r²SCAN run on half-Heusler TaRhSn finished: vibrational free energy (50 K) = 30 meV/atom, vibrational free energy (100 K) = 26 meV/atom, vibrational free energy (200 K) = 8 meV/atom, vibrational free energy (298 K) = -22 meV/atom, vibrational free energy (600 K) = -156 meV/atom, vibrational free energy (1000 K) = -393 meV/atom